Simulation summary

compound, system, theory, remark, s-orbital spin population in the atom's PAW sphere [electrons], α minus β p-electron population in the atom's PAW sphere [electrons]
amorphous InGaZnO4, "O atom (neighbours Zn at 2.05 Å (which has 4 O), In at 2.14 Å (5 O), In at 2.17 Å (6 O), In at 2.43 Å (5 O); 2.58 Å from the defect) at an O vacancy (charge +1; the missing O was bonded to 1 In, 1 Ga and 1 Zn; nearest metals In at 1.9 Å, Zn at 2.1 Å, Ga at 2.3 Å, In at 3.0 Å and In at 3.4 Å)", HSE06 on r2SCAN geometries, a learned potential made the glass; it may ionize in a larger cell; this form is never the stable one in HSE06, 0.007, 0.048